crystal & symmetry & system & functional & remark & result \\
\hline
ZnInGaO$_4$ & R3m, #160 & beryllium at the zinc position ($\mathrm{Be_{Zn}}$), ordered model, neutral, 1e20 defects/cm³ & HSE06 (partly with r2SCAN force constants) + T-matrix and Boltzmann transport & the same calculation in r2SCAN missed its lab check; the real, disordered material conducts heat much less well & phonon thermal conductivity parallel to the c-axis at T = 300 K 16.7 W/(m·K) \\
wurtzite ZnO & P63mc & Cr on Zn's site, charge +2, 2 unpaired electrons, no free-carrier scattering, 1e20 defects/cm³ & r2SCAN + T-matrix and Boltzmann transport & this method missed its lab check on dopants that give free carriers; the defect's scattering is probably a little low; leaves out scattering by the defect's spin or reorientation & in-plane (⊥ c) lattice thermal conductivity at 300 K 35.6 W/(m·K); phonon thermal conductivity parallel to the c-axis at T = 300 K 38.0 W/(m·K) \\